First-principles data

monoclinic Al$_3$YO$_6$ (C2/c)
functional: r2SCAN
% change in a per 1% change in cell volume: 0.32
per cent change in b-axis length for a unit-cell volume change of 1 per cent: 0.39
Δc/c (%) per 1% ΔV/V: 0.33

monoclinic CaGe$_2$F$_6$ (C2/c)
functional: r2SCAN
ε(0): 5.3